Simulation summary

When Co₄PtNi in P6̄m2 is calculated with HSE06 hybrid DFT, the net spin moment is 1.6 μ_B/atom. When CuSn₂ in Fm3̄m is calculated with PET-MAD-S 1.6 (machine-learned potential), the mean atomic volume is 22 Å^3/atom.